PBE+D3(BJ) gives 3R-MoS₂ (biaxially strained by -1% in the (0001) plane) a static εr of 13.0. As measured, unstrained MoS2 (2H, P63/mmc) has a static permittivity of 15.4 (in the basal plane, infrared reflectivity).
PBE+SOC gives Ge1 Si3 W2 (space group Amm2) ((100)-plane biaxial strain: +3%, cell clamped out of plane) a calculated VBM–CBM gap of 0.00 eV.